Crystal	System	Theory	Remark	O 1s binding energy shift in the initial-state approximation, relative to the O mean in the pristine film [eV]	Initial-state ΔBE(O 1s) vs. the same atom without the defect [eV]
amorphous In-Ga-Zn oxide (In:Ga:Zn = 1:4:1)	O atom (bonded to 3 Ga; 3.96 Å from the defect) at interstitial H (charge -1; as a hydroxyl; nearest metals Ga at 2.2 Å, Ga at 2.7 Å, Ga at 2.7 Å, Ga at 2.8 Å and In at 3.0 Å)	r2SCAN	not checked against measurements; a learned potential made the glass; metals trap two of the electrons, and in HSE06 such forms are almost never as stable as charge +1; includes a lasting rearrangement of the glass; without the cell's charged background, about 0.2 eV higher per unit of positive charge; with the core hole its sign may differ	0.91	0.57
amorphous ternary oxide containing gallium and zinc in a mole ratio of 1 to 2	O atom (bonded to 4 Zn; 2.73 Å from the defect) at an O vacancy holding two H (charge 0; as two H on metals; the missing O was bonded to 1 Ga and 3 Zn; nearest metals Ga at 1.8 Å, Zn at 2.1 Å, Zn at 2.2 Å, Zn at 3.1 Å and Zn at 3.2 Å)	r2SCAN	not checked against measurements; a learned potential made the glass; includes a lasting rearrangement of the glass; with the core hole its sign may differ	0.06	0.21
amorphous InGaZnO_x (In/Ga/Zn molar ratio 3/2/1)	O atom (bonded to 2 In, 1 Ga and 1 Zn; 3.40 Å from the defect) at interstitial H (charge -1; as H on metal; nearest metals Ga at 1.7 Å, Zn at 1.7 Å, Ga at 2.4 Å, In at 2.9 Å and In at 2.9 Å)	r2SCAN	not checked against measurements; a learned potential made the glass; usually not the lowest form at this charge; without the cell's charged background, about 0.2 eV higher per unit of positive charge; with the core hole its sign may differ	-0.40	-0.09
underdense amorphous InGaZnO4 of density 5.24 g/cm³	O atom (bonded to 1 In, 1 Ga and 2 Zn; 3.93 Å from the defect) at interstitial H (charge +1; as a hydroxyl; nearest metals Zn at 2.5 Å, Zn at 2.6 Å, Ga at 3.3 Å, Zn at 3.4 Å and In at 3.4 Å)	r2SCAN	not checked against measurements; a learned potential made the glass; includes a lasting rearrangement of the glass; without the cell's charged background, about 0.2 eV higher per unit of positive charge; with the core hole its sign may differ	0.50	0.09
amorphous In-Ga oxide (In:Ga = 1:5)	O atom (bonded to 3 Ga; 2.42 Å from the defect) (the lower in shift of 2 such) at an O vacancy with two H 4.2 and 7.2 Å away (charge +2; as one H on metal and a hydroxyl; the missing O was bonded to 3 Ga; the metals nearest to the vacant site are Ga at 1.9 Å, Ga at 2.2 Å, Ga at 2.3 Å, Ga at 3.0 Å and Ga at 3.0 Å)	r2SCAN	not checked against measurements; a learned potential made the glass; without the cell's charged background, about 0.2 eV higher per unit of positive charge; with the core hole its sign may differ	0.08	-0.60
amorphous ternary oxide containing indium and zinc in a mole ratio of 1 to 5	O atom (bonded to 4 Zn; 3.13 Å from the defect) at an O vacancy (charge 0; the missing O was bonded to 1 In and 3 Zn; nearest metals In at 2.1 Å, Zn at 2.2 Å, Zn at 2.5 Å, Zn at 2.7 Å and Zn at 3.1 Å)	r2SCAN	not checked against measurements; a learned potential made the glass; it may ionize in a larger cell; with the core hole its sign may differ	0.57	0.22
amorphous InGaZnO_x (In/Ga/Zn molar ratio 2/1/3)	O atom (bonded to 2 In and 2 Zn; 2.98 Å from the defect) at interstitial H (charge -1; as H on metal; nearest metals Zn at 1.7 Å, Zn at 1.7 Å, Zn at 2.5 Å, Zn at 2.7 Å and In at 3.0 Å)	r2SCAN	not checked against measurements; a learned potential made the glass; usually not the lowest form at this charge; includes a lasting rearrangement of the glass; without the cell's charged background, about 0.2 eV higher per unit of positive charge; with the core hole its sign may differ	0.04	0.20
amorphous InGaZnO_x (In/Ga/Zn molar ratio 3/1/2)	O atom (bonded to 3 In; 3.06 Å from the defect) at interstitial H (charge +1; as a hydroxyl; nearest metals Ga at 2.3 Å, In at 2.7 Å, In at 2.7 Å, In at 2.9 Å and In at 2.9 Å)	r2SCAN	not checked against measurements; a learned potential made the glass; includes a lasting rearrangement of the glass; without the cell's charged background, about 0.2 eV higher per unit of positive charge; with the core hole its sign may differ	0.29	0.39
amorphous In-Zn oxide (In:Zn = 1:2)	O atom (bonded to 2 In and 2 Zn; 2.42 Å from the defect) at an O vacancy holding one H (charge -1; as H on metal; the missing O was bonded to 4 Zn; nearest metals Zn at 1.7 Å, Zn at 1.7 Å, Zn at 1.9 Å, Zn at 2.3 Å and Zn at 3.2 Å)	r2SCAN	not checked against measurements; a learned potential made the glass; it may ionize in a larger cell; metals trap two of the electrons, and in HSE06 such forms are almost never as stable as charge +1; without the cell's charged background, about 0.2 eV higher per unit of positive charge; with the core hole its sign may differ	0.14	0.04
amorphous InGaZnO_x (In/Ga/Zn molar ratio 3/1/1)	O atom (bonded to 4 In; 2.41 Å from the defect) at an O vacancy with one H 3.4 Å away (charge -1; as H on metal; the missing O was bonded to 2 In, 1 Ga and 1 Zn; the metals nearest to the vacant site are In at 1.9 Å, In at 1.9 Å, In at 2.5 Å, Zn at 2.5 Å and Ga at 3.3 Å)	r2SCAN	not checked against measurements; a learned potential made the glass; metals trap two of the electrons, and in HSE06 such forms are almost never as stable as charge +1; without the cell's charged background, about 0.2 eV higher per unit of positive charge; with the core hole its sign may differ	0.12	0.01
amorphous ternary oxide containing gallium and zinc in a mole ratio of 1 to 1	O atom (bonded to 3 Ga; 3.16 Å from the defect) at interstitial H (charge +1; as a hydroxyl; nearest metals Ga at 2.4 Å, Zn at 2.6 Å, Zn at 2.6 Å, Ga at 2.6 Å and Zn at 2.7 Å)	r2SCAN	not checked against measurements; a learned potential made the glass; without the cell's charged background, about 0.2 eV higher per unit of positive charge; with the core hole its sign may differ	1.03	0.20
amorphous In-Zn oxide (In:Zn = 2:1)	O atom (bonded to 2 In and 2 Zn; to 1 In and 2 Zn without the defect; 2.82 Å from the defect) at an O vacancy holding one H (charge -1; as H on metal; the missing O was bonded to 2 In and 1 Zn; nearest metals In at 1.4 Å, In at 2.0 Å, Zn at 3.1 Å, Zn at 3.2 Å and In at 3.7 Å)	r2SCAN	not checked against measurements; a learned potential made the glass; metals trap two of the electrons, and in HSE06 such forms are almost never as stable as charge +1; includes a lasting rearrangement of the glass; without the cell's charged background, about 0.2 eV higher per unit of positive charge; with the core hole its sign may differ	-0.30	-0.04
amorphous ternary oxide containing gallium and zinc in a mole ratio of 1 to 5	O atom (bonded to 4 Zn; 3.13 Å from the defect) at an O vacancy holding one H (charge +1; as H on metal; the missing O was bonded to 1 Ga and 2 Zn; nearest metals Ga at 1.7 Å, Zn at 1.9 Å, Zn at 2.1 Å, Ga at 3.2 Å and Zn at 3.2 Å)	r2SCAN	not checked against measurements; a learned potential made the glass; without the cell's charged background, about 0.2 eV higher per unit of positive charge; with the core hole its sign may differ	0.79	0.12
amorphous ternary oxide containing indium and zinc in a mole ratio of 1 to 1	O atom (bonded to 2 In and 2 Zn; 3.59 Å from the defect) at an O vacancy holding one H (charge +1; as H on metal; the missing O was bonded to 3 In and 1 Zn; nearest metals Zn at 1.8 Å, In at 2.2 Å, In at 2.3 Å, In at 2.8 Å and In at 2.9 Å)	r2SCAN	not checked against measurements; a learned potential made the glass; without the cell's charged background, about 0.2 eV higher per unit of positive charge; with the core hole its sign may differ	0.36	0.03
amorphous ternary oxide containing gallium and zinc in a mole ratio of 2 to 1	O atom (bonded to 2 Ga and 1 Zn; 3.03 Å from the defect) at interstitial H (charge +1; as a hydroxyl; nearest metals Ga at 2.2 Å, Ga at 2.4 Å, Ga at 2.6 Å, Ga at 3.1 Å and Zn at 3.3 Å)	r2SCAN	not checked against measurements; a learned potential made the glass; without the cell's charged background, about 0.2 eV higher per unit of positive charge; with the core hole its sign may differ	-0.21	-0.03
amorphous In-Ga-Zn oxide (In:Ga:Zn = 1:3:6)	O atom (bonded to 1 In, 1 Ga and 1 Zn; 2.73 Å from the defect) at an O vacancy holding one H (charge -1; as H on metal; the missing O was bonded to 1 In, 1 Ga and 2 Zn; nearest metals Zn at 1.6 Å, Zn at 1.8 Å, Ga at 2.2 Å, In at 2.3 Å and Zn at 2.6 Å)	r2SCAN	not checked against measurements; a learned potential made the glass; it may ionize in a larger cell; metals trap two of the electrons, and in HSE06 such forms are almost never as stable as charge +1; without the cell's charged background, about 0.2 eV higher per unit of positive charge; with the core hole its sign may differ	-0.39	-0.06
amorphous In-Ga oxide (In:Ga = 1:1)	O atom (bonded to 3 In and 1 Ga; 2.77 Å from the defect) at interstitial H (charge -1; as a hydroxyl; nearest metals Ga at 2.4 Å, In at 2.7 Å, In at 2.8 Å, Ga at 3.0 Å and Ga at 3.1 Å)	r2SCAN	not checked against measurements; a learned potential made the glass; it may ionize in a larger cell; metals trap two of the electrons, and in HSE06 such forms are almost never as stable as charge +1; without the cell's charged background, about 0.2 eV higher per unit of positive charge; with the core hole its sign may differ	-0.23	-0.03
amorphous Ga2O3	O atom (bonded to 3 Ga; 3.54 Å from the defect) at interstitial H (charge +1; as a hydroxyl; nearest metals Ga at 2.3 Å, Ga at 2.4 Å, Ga at 2.4 Å, Ga at 2.5 Å and Ga at 2.9 Å)	r2SCAN	not checked against measurements; a learned potential made the glass; without the cell's charged background, about 0.2 eV higher per unit of positive charge; with the core hole its sign may differ	0.72	0.07
amorphous ternary oxide containing indium and gallium in a mole ratio of 3 to 1	O atom (bonded to 3 In and 1 Ga; 2.59 Å from the defect) at interstitial H (charge -1; as H on metal; nearest metals In at 1.8 Å, In at 2.3 Å, Ga at 2.4 Å, Ga at 2.6 Å and Ga at 2.9 Å)	r2SCAN	not checked against measurements; a learned potential made the glass; it may ionize in a larger cell; usually not the lowest form at this charge; without the cell's charged background, about 0.2 eV higher per unit of positive charge; with the core hole its sign may differ	-0.18	-0.08
amorphous ternary oxide containing indium and gallium in a mole ratio of 2 to 1	O atom (bonded to 4 In; 3.16 Å from the defect) at interstitial H (charge -1; as H on metal; nearest metals In at 1.8 Å, In at 2.0 Å, In at 2.1 Å, Ga at 3.2 Å and In at 3.5 Å)	r2SCAN	not checked against measurements; a learned potential made the glass; usually not the lowest form at this charge; without the cell's charged background, about 0.2 eV higher per unit of positive charge; with the core hole its sign may differ	-0.48	-0.08
amorphous ternary oxide containing indium and zinc in a mole ratio of 5 to 1	O atom (bonded to 2 In and 2 Zn; 3.02 Å from the defect) at interstitial H (charge +1; as a hydroxyl; nearest metals Zn at 2.5 Å, Zn at 2.5 Å, In at 2.7 Å, In at 2.7 Å and In at 2.8 Å)	r2SCAN	not checked against measurements; a learned potential made the glass; without the cell's charged background, about 0.2 eV higher per unit of positive charge; with the core hole its sign may differ	-0.26	-0.14
amorphous In-Ga-Zn oxide (In:Ga:Zn = 10:1:1)	O atom (bonded to 3 In and 1 Zn; 2.77 Å from the defect) at an O vacancy with one H 3.1 Å away (charge -1; as H on metal; the missing O was bonded to 4 In; the metals nearest to the vacant site are In at 1.7 Å, In at 1.9 Å, In at 2.2 Å, In at 3.1 Å and In at 3.7 Å)	r2SCAN	not checked against measurements; a learned potential made the glass; it may ionize in a larger cell; metals trap two of the electrons, and in HSE06 such forms are almost never as stable as charge +1; without the cell's charged background, about 0.2 eV higher per unit of positive charge; with the core hole its sign may differ	0.39	-0.10
In2O3 in the amorphous state	O atom (bonded to 4 In; 3.04 Å from the defect) (the lower in shift of 2 such) at an O vacancy holding one H (charge +1; as H on metal; the missing O was bonded to 4 In; nearest metals In at 2.0 Å, In at 2.4 Å, In at 2.5 Å, In at 2.6 Å and In at 3.4 Å)	r2SCAN	not checked against measurements; a learned potential made the glass; without the cell's charged background, about 0.2 eV higher per unit of positive charge; with the core hole its sign may differ	0.08	0.16
amorphous In-Ga oxide (In:Ga = 1:2)	O atom (neighbours Ga at 1.82 Å (which has 4 O), Ga at 1.89 Å (5 O), Ga at 1.99 Å (5 O); 2.56 Å from the defect) at interstitial H (charge -1; as H on metal; nearest metals Ga at 1.5 Å, Ga at 2.5 Å, Ga at 3.0 Å, Ga at 3.1 Å and Ga at 3.3 Å)	r2SCAN	not checked against measurements; a learned potential made the glass; usually not the lowest form at this charge; without the cell's charged background, about 0.2 eV higher per unit of positive charge; with the core hole its sign may differ	-0.43	-0.60
amorphous InGaZnO_x (In/Ga/Zn molar ratio 2/3/1)	O atom (bonded to 1 In and 2 Ga; 3.06 Å from the defect) at an O vacancy (charge 0; the missing O was bonded to 2 In, 1 Ga and 1 Zn; nearest metals Zn at 1.6 Å, Ga at 1.7 Å, In at 2.4 Å, In at 2.6 Å and In at 3.5 Å)	r2SCAN	not checked against measurements; a learned potential made the glass; with the core hole its sign may differ	0.29	-0.28
amorphous InGaZnO_x (In/Ga/Zn molar ratio 2/1/1)	O atom (bonded to 2 In and 1 Ga; to 3 In and 1 Ga without the defect; 1.73 Å from the defect) at interstitial H (charge -1; as a hydroxyl; nearest metals Ga at 2.4 Å, In at 2.5 Å, Ga at 2.7 Å, Zn at 2.7 Å and In at 2.7 Å)	r2SCAN	not checked against measurements; a learned potential made the glass; metals trap two of the electrons, and in HSE06 such forms are almost never as stable as charge +1; includes a lasting rearrangement of the glass; without the cell's charged background, about 0.2 eV higher per unit of positive charge; with the core hole its sign may differ	0.23	-0.04
amorphous ternary oxide containing gallium and zinc in a mole ratio of 5 to 1	O atom (bonded to 3 Ga; 3.73 Å from the defect) at interstitial H (charge -1; as a hydroxyl; nearest metals Ga at 2.3 Å, Ga at 2.5 Å, Ga at 2.6 Å, Zn at 2.7 Å and Ga at 2.9 Å)	r2SCAN	not checked against measurements; a learned potential made the glass; metals trap two of the electrons; without the cell's charged background, about 0.2 eV higher per unit of positive charge; with the core hole its sign may differ	0.02	-0.05
amorphous InGaZnO_x (In/Ga/Zn molar ratio 4/1/1)	O atom (neighbours In at 2.03 Å (which has 5 O), In at 2.12 Å (5 O), In at 2.16 Å (5 O); 2.71 Å from the defect) at an O vacancy holding one H (charge +1; as H on metal; the missing O was bonded to 3 In; nearest metals In at 2.1 Å, In at 2.3 Å, In at 2.5 Å, In at 3.1 Å and In at 3.2 Å)	r2SCAN	not checked against measurements; a learned potential made the glass; without the cell's charged background, about 0.2 eV higher per unit of positive charge; with the core hole its sign may differ	-0.41	0.41